First-principles data

r2SCAN+rVV10 predicts that Si-substituted Hf0.25Zr0.75O2 with the tetragonal P42/nmc structure and an Si cation fraction of 3.12% (stress-free, one quasi-random Zr24Hf7SiO64 cell) has a Q_Bader(Si), mean of 3.30 e, a Q_Bader(Zr), mean of 2.70 e, a Q_Bader(Hf), mean of 2.74 e and a Q_Bader(O), mean of -1.36 e.